First-principles data

With DFT (r2SCAN), we obtain for Si: silicon with 1 B, 1 O and 1 H added, and 2 Si removed, structure 755b83 an energy referenced to the starting point of -0.31 eV.
Calculations on HfO2: polar orthorhombic HfO2 with 1 La, 1 O, 1 Y and 2 H added, and 2 Hf removed, in charge state −2, structure 14740b with PBEsol yield an energy referenced to the starting point of -0.47 eV.